{"formula": "SnTi3S8", "sg": "P-4m2, tetragonal", "case": "under 5 GPa", "xc": "DFT (PBE)", "calculated electronic band gap [eV]": 0.00}
{"formula": "CSi3", "sg": "P3m1, trigonal", "xc": "DFT (PBE)", "lowest zone-center optical phonon frequency (negative if imaginary) [cm⁻¹]": 135.5}